{"compound": "CH3OH* → CH2OH* + H* on Rh(111) precovered with 11.9 F/nm²", "system": "surface cell area 1.01 nm²", "method": "optB88-vdW//rev-vdW-DF2", "remark": "not checked against measurements; includes a transfer of charge that depends on the cell, and is probably overstated", "ΔE_r (each adsorbed species calculated separately) [eV]": 0.43}
{"compound": "monoclinic Ga2O3", "system": "vacancy on the O sublattice adjacent to S substituting for O, at O sites with 3 Ga neighbors (average 1.91 Å) and 3 Ga neighbors (average 1.91 Å), spin moment 0 μB in the +2 charge state and 1 μB in the +1 charge state, with the +2 charge state in a metastable structure", "method": "HISS + one-dimensional multiphonon theory with HSE06 coupling", "remark": "one charge is never the lowest (negative U); one vibration describes it poorly; from an extrapolated curve; near or past the s-wave limit, so it only shows fast capture; such values missed their lab check badly, and real capture can be far faster", "direct multiphonon electron capture cross-section at room temperature, charge state +2 [cm²]": 3.8e-12}
{"compound": "a-In-Ga-O (cation ratio In:Ga = 2:1)", "system": "Ga atom (bonded to 4 O; 3.88 Å from the defect) at interstitial H (charge -1; as H on metal; nearest metals Ga at 1.6 Å, In at 2.3 Å, In at 2.9 Å, In at 3.5 Å and In at 3.6 Å)", "method": "DFT (r2SCAN)", "remark": "such values missed their lab check; a learned potential made the glass; usually not the lowest form at this charge; includes a lasting rearrangement of the glass; the sign means little, as η is near 1", "⁷¹Ga quadrupole coupling constant (C_Q) [MHz]": -32.9, "asymmetry η_Q of the quadrupole coupling tensor": 0.96}
{"compound": "hexagonal MoP", "space_group": "P-6m2", "system": "solute In atoms, rich limits from the elemental reference phases or the onset of spontaneous vacancy formation, neglecting secondary compound phases", "method": "RPBE on r²SCAN geometries", "remark": "the same calculation in r2SCAN missed its lab check", "equilibrium activation energy Q for diffusion via P vacancies in the Mo-rich limit, measured from its lowest-energy site [eV]": 3.32, "P-rich equilibrium activation enthalpy of diffusion via V_P, with its most stable site as the zero of energy [eV]": 5.20}
{"compound": "amorphous phase of HfSiO4", "system": "reaction Hf-O + H2S → Hf-SH + H-O of one molecule with one Hf-O bond, average of 3 typical bonds", "method": "PBE0-D3(BJ) on r²SCAN+rVV10 geometries", "remark": "the same calculation in r2SCAN+rVV10 missed its lab check on reaction energies; a learned potential made the glass; the search is unsure in glasses with a metal; many such bonds gave no path; at some sites the attacked bond doesn't fully break; at some sites it includes a lasting rearrangement of the glass", "E(product) − E(empty glass) − E(free molecule) [eV]": 0.64}
{"compound": "cubic Ag", "space_group": "Fm-3m", "system": "solute Ca atoms", "method": "PBEsol on r²SCAN geometries", "remark": "the same calculation in r2SCAN missed its lab check on differences between solutes", "equilibrium activation energy for diffusion by the vacancy mechanism, relative to its most stable site [eV]": 1.48}
{"compound": "bare monoclinic WO3(001)", "system": "ordered monolayer of the carboxylic acid C7HF5O2 (R-COOH → RCOO* + H*, R = pentafluorophenyl, H* on a surface anion), 3.69 molecules per nm², 2 per cell", "method": "rev-vdW-DF2", "remark": "this kind of calculation missed its lab check; protons moved, so the layer isn't quite the equation's product", "monolayer thickness (top atom of the uncoated surface to top atom of the molecules, excluding H) [Å]": 6.0}
{"compound": "ZrSe2-supported ZrSSe layer (S-Zr-Se bottom to top) in the registry halfway between AbC AbC and AbC BcA", "system": "stacking listed bottom to top, anions in uppercase, layers strained to a common in-plane lattice constant", "method": "r²SCAN+rVV10", "remark": "not checked against measurements", "ΔE_stack vs. AbC AbC [meV per unit cell]": 25.52, "spacing of the atomic planes bounding the van der Waals gap [Å]": 3.199, "potential step (top vacuum minus bottom vacuum) [mV]": -87.7}
{"compound": "clean NiSi(010) slab (Miller indices referred to the Pnma cell with b shortest)", "system": "S atom (in F2S; bonded to 2 F, and to Ni of the surface) of reacted SF4 (split into F2S (on Ni) and 2 × F (on Si)), surface concentration Γ = 0.89 nm⁻²", "method": "RPBE ΔSCF on r²SCAN+rVV10 geometries", "remark": "not checked against measurements; the thin slab distorts; the surface is metastable, as it has a lower form; other products may be lower", "shift in S 2p3/2 core ionisation energy (binding energy plus adsorbate-free surface work function) relative to sulfur attached to 4 F in SF4 gas [eV]": -7.69}
{"compound": "amorphous In-Zn oxide (In:Zn = 1:3)", "system": "O atom (bonded to 1 In and 3 Zn; 3.88 Å from the defect) at interstitial H (charge -1; as H on metal; nearest metals Zn at 1.6 Å, Zn at 1.7 Å, Zn at 2.8 Å, Zn at 3.1 Å and Zn at 3.2 Å)", "method": "HSE06 on r²SCAN geometries", "remark": "such values missed their lab check; a learned potential made the glass; usually not the lowest form at this charge; includes a lasting rearrangement of the glass", "¹⁷O NMR quadrupolar coupling parameter C_Q [MHz]": 2.42}
{"compound": "wurtzite AlN", "space_group": "P63mc", "system": "O on N's site next to Si on Al's site, charge +1, spin 1/2, about Cs symmetry, nucleus: N with 1 Si at 1.78 Å and 3 Al at 1.92 to 1.95 Å, 1.78 Å from the atom with the most spin, mean of 2 alike", "method": "r²SCAN on HSE06 geometries", "remark": "this charge is never the stable one", "¹⁴N NQCC [MHz]": 1.03, "net unpaired spin inside the atomic Voronoi polyhedron [electrons]": 0.060}
{"compound": "amorphous indium gallium zinc oxide with an atomic ratio of In:Ga:Zn = 2:1:1", "system": "In atom (neighbours O at 2.04, 2.09, 2.30 and 2.37 Å; H at 1.73 Å; nearest metal In at 3.34 Å; 1.73 Å from the defect) at an O vacancy holding two H (charge 0; as two H on metals; the missing O was bonded to 3 In; nearest metals In at 1.9 Å, In at 2.1 Å, In at 2.3 Å, In at 3.1 Å and Ga at 3.4 Å)", "method": "HSE06 ΔSCF on r²SCAN geometries", "remark": "not checked against measurements; a learned potential made the glass", "In 3d binding energy relative to the average for indium in the defect-free film [eV]": 0.10}
{"compound": "p(2×2)-reconstructed clean Si(100) with buckled dimers", "system": "one impact of a neutral 25 eV C atom, normal incidence, impact parameters 1.79 Å to top-layer Si and 0.84 Å to Si at depth 1.4 Å, slab at 0 K, depth measured from the topmost host atom, positive inward", "method": "r²SCAN molecular dynamics", "remark": "one trajectory, not a mean", "instantaneous penetration depth of the projectile at 18.4 fs [Å]": 0.66, "instantaneous penetration depth of the projectile at 19 fs [Å]": 0.74, "instantaneous penetration depth of the projectile at 39.3 fs [Å]": 2.49, "instantaneous penetration depth of the projectile at 71.4 fs [Å]": 3.64, "instantaneous penetration depth of the projectile at 163.8 fs [Å]": 2.69, "instantaneous penetration depth of the projectile at 286.3 fs [Å]": 3.10}
{"compound": "substitutional Ge on the Nb site in amorphous NbN", "system": "site average", "method": "RPBE on r²SCAN geometries", "remark": "not checked against measurements; a learned potential made the glass; some hops differ from the host atom's; other atoms move most in some hops; some hops don't start from their lowest state; sites were chosen for an easy hop of the host's atom", "excess activation energy of vacancy-mediated hopping over Nb's own (hop barrier difference less vacancy binding) [eV]": -0.67}
{"compound": "reconstructed OH-terminated a-SiO2 surface", "system": "recoil ejection of Si(OH) from the surface, T = 0 K, supercell area 1.45 nm², one trajectory following a 25.65 eV outward normal recoil of the whole Si(OH) species, with its Si atom 1.69 Å deeper than the topmost atom and 3 Si–O bonds to the surface", "method": "r²SCAN molecular dynamics", "remark": "a learned potential made the glass", "Δz of Si(OH) at 55.2 fs [Å]": 3.56, "Δz of Si(OH) at 66.03 fs [Å]": 4.00, "Δz of Si(OH) at 80.16 fs [Å]": 4.54}
{"compound": "wet-etch step in which aqueous H2F3⁻ breaks the Si-O bond of the SiO2 cluster model Si(OSiH3)(OH)F-OSiH3", "system": "3 extra explicit H2O, [etchant] = 1 M, associative pathway", "method": "PBE0-D3(BJ)/SMD//B3LYP-D4", "remark": "this method missed its lab check; in ωB97M-V/SMD it lies below a neighboring minimum, so is no barrier from that side", "Gibbs free energy of the second transition state (H transfer) relative to the separated reactants at 25 °C [kJ mol⁻¹]": 36.3}
{"compound": "α-Al2O3", "system": "N substituting for O adjacent to Cl substituting for O, minimum-energy configuration at every charge state", "method": "DFT (r2SCAN)", "remark": "not checked against measurements", "lowest principal elastic dipole moment at charge 0 (positive sign: defect expands the lattice) [eV]": 14.6, "intermediate eigenvalue of the elastic dipole tensor in charge state 0 (positive for lattice expansion) [eV]": 22.8, "largest principal value of the elastic dipole tensor in charge state 0 (positive for lattice expansion) [eV]": 29.7}
{"compound": "AlEt3 adsorbed on W(110), with half a layer of O in threefold hollows (2×1)", "system": "molecular adsorption, coverage 0.88 nm⁻²", "method": "vdW-DF2", "remark": "not checked against measurements; counts from the monomer, though the vapour can be largely dimers; at best metastable, as a reacted form is lower in r2SCAN+rVV10", "energy of adsorption, negative when adsorption is favorable [eV]": -1.02}
{"compound": "CH3CH2CH2* → CH3CH2CH* + H* on Si/Ti-terminated Ti5Si3(0001)", "method": "r²SCAN+rVV10//rev-vdW-DF2", "remark": "the same calculation in rev-vdW-DF2 missed its lab check; run without spin, with rev-vdW-DF2's change with spin added; the program warned about an electronic state; the barrier may be too low, as DFT didn't follow the whole path", "activation barrier relative to the adsorbed reactant [eV]": 1.06}
{"compound": "2×1 dimer-reconstructed diamond(100) surface, one H per dimer atom", "system": "etch step (*C)2(*CH)CH + Br(g) → (*C)2(*CH)C• + HBr(g) (Br• taking H), 1.01 nm² surface cell", "method": "RPBE//r²SCAN+rVV10", "remark": "r2SCAN+rVV10 missed its lab check on barriers; no saddle was found; semilocal DFT tends to lower or remove radicals' barriers; the gas has taken charge in one state, which semilocal DFT tends to put too low", "ΔE‡ relative to the adsorbed state [eV]": 1.08}
{"compound": "diffusion of the pair of substitutional Al and a vacancy on Si sites along the Σ5 (310)[001] symmetric tilt grain boundary in fluorite NiSi2", "method": "RPBE", "remark": "not checked against measurements; a lower path may exist", "migration energy along [001] [eV]": 1.27, "migration energy along [1-30] [eV]": 1.49, "lowest-direction migration energy relative to bulk [eV]": 0.01, "migration barrier in the easiest direction minus the bulk's, plus the segregation energy [eV]": 0.22}
{"compound": "organosilicate glass (SiCOH) with one methyl group to each Si (modelled as Si22C22O33H66)", "system": "reaction Si-CH3 + HBr → Si-Br + CH4 of one molecule with one Si-CH3 bond, at one 1.84 Å bond picked as typical, with the attacked Si bonded to O at 1.62, O at 1.63, O at 1.63 and C at 1.84 Å, and the leaving C to 3 H and 1 Si at angles of 111°, 111° and 111° to the bond, in the product", "method": "r²SCAN+rVV10", "remark": "the glass is a bond-switching model", "d(Si–Br) between the attacked atom and the Br from the molecule [Å]": 2.21}
{"compound": "bare Ru(0001) surface", "system": "F atom (bonded to Ta; F-Ta 1.87 Å) of intact adsorbed TaF5, surface concentration Γ = 0.99 nm⁻²", "method": "r²SCAN ΔSCF on r²SCAN+rVV10 geometries", "remark": "not checked against measurements", "ΔE_B(F 1s) + Φ(adsorbate-free surface), relative to the average over 5 F bonded to Ta in gaseous TaF5 [eV]": -3.72, "initial-state part of the F 1s shift (relative to F bonded to Ta in gaseous TaF5, a mean over 5 such atoms, after adding the adsorbate-free surface's work function) [eV]": -1.00, "final-state (screening) part of the F 1s shift (relative to F bonded to Ta in gaseous TaF5, a mean over 5 such atoms, after adding the adsorbate-free surface's work function) [eV]": -2.72}
{"compound": "gaseous SF4Br", "system": "name: bromotetrafluorosulfur", "method": "binary-encounter-Bethe (BEB) theory on G0W0 levels//ωB97X-D3(BJ)", "remark": "this method missed its lab check; a species has a lower, rearranged form", "maximum total electron-impact ionization cross section [Å²]": 11.1}
{"compound": "ZnF2(110)", "system": "ligand transfer F* + NbCl5 → Cl* + NbFCl4, which hands Cl to a top Zn atom (originally bonded to 5 F), 1.65 nm² cell", "method": "ωB97M-V//r²SCAN+rVV10", "remark": "not checked against measurements", "ΔE_min of the bound states found relative to the separated reactants [eV]": -2.06}
{"compound": "bare (10-10)-oriented β-Si3N4 surface", "system": "C atom (in C2H5; bonded to 2 H and C, and to Si of the surface) of reacted ZnEt2 (split into C2H5Zn (on N) and C2H5 (on Si)), surface concentration Γ = 0.76 nm⁻²", "method": "HSE06 ΔSCF on r²SCAN+rVV10 geometries", "remark": "not checked against measurements; other products may be lower", "C 1s binding energy shift referenced to C bonded to 2 H, C and Zn in gaseous diethylzinc [eV]": 0.46}
{"compound": "reaction Ti(N(CH3)2)Cl* → TiCl* + N(CH3)2* on N/Ti-terminated TiN(100)", "method": "RPBE//rev-vdW-DF2", "remark": "this method puts whole depositions too far uphill", "ΔE_r (each adsorbed species calculated separately) [eV]": 1.48}
{"compound": "amorphous indium gallium zinc oxide with an atomic ratio of In:Ga:Zn = 2:1:3", "system": "O atom (bonded to 1 In and 3 Zn; 3.86 Å from the defect) at interstitial H (charge -1; as a hydroxyl; nearest metals Zn at 2.6 Å, Zn at 2.6 Å, In at 2.6 Å, In at 2.8 Å and In at 2.8 Å)", "method": "LAK on r²SCAN geometries", "remark": "such values missed their lab check; a learned potential made the glass; it may ionize in a larger cell; metals trap two of the electrons, and in HSE06 such forms are almost never as stable as charge +1; includes a lasting rearrangement of the glass", "¹⁷O NMR quadrupolar coupling parameter C_Q [MHz]": 2.43}
{"compound": "Si0.5Ge0.5(100) with OH on the Si atom and H on the Ge atom of every dimer, alternating sides along the row", "system": "band of the bend of GeH bonded to three Si (2 modes per cell) at the reacting site before the step O-H* + SiMe3(NMe2) → O-SiMe3* + HNMe2, cell area 1.2 nm²", "method": "rev-vdW-DF2", "remark": "one random arrangement of the alloy", "mean harmonic wavenumber weighted by IR intensity [cm-1]": 534}
{"compound": "cubic Dy2O3", "system": "Cl interstitial, using elemental reference phases for the atomic chemical potentials", "method": "rev-vdW-DF2 with HSE06 band edges", "remark": "a lower state may be missing; the guest may have taken a host atom's site; the guest's 4f shell is frozen; not checked against measurements", "defect formation enthalpy with the Fermi energy at midgap [eV]": 1.20}
{"compound": "elementary step CH3CCH* + * → CH2CCH* + H* on Ni2Al3(10-11) with Al termination", "method": "harmonic transition-state theory on optB88-vdW//rev-vdW-DF2", "remark": "the same calculation in rev-vdW-DF2 missed its lab check on barriers", "log10(k_f/s⁻¹) at 200 °C": 1.7, "log10(k_f/s⁻¹) at 300 °C": 3.7, "log10(k_f/s⁻¹) at 400 °C": 5.0, "log10 of the reverse rate coefficient in s⁻¹ per surface site at 300 °C, for unit coverages of the reacting species": 1.9, "log10 of the reaction probability per gas-surface collision at 300 °C": 0.0}
{"compound": "SiH2Cl2 adsorbate on the Si termination of TaSi2(10-12) with an existing CH3O adlayer (7.9 CH3O nm⁻²)", "system": "surface cell area 1.53 nm²", "method": "rev-vdW-DF2", "remark": "the surface itself rearranges; the layer rearranges into a lower form than its reference; an adsorbed state may be short-lived; it may split as it lands; the layer has a lower arrangement that the search missed; the search may have missed a lower arrangement of the layer; may include a further rebuilding of the surface", "d(Cl–Si) in the adsorbate [Å]": 2.06, "d(Si–H) in the adsorbate [Å]": 1.48}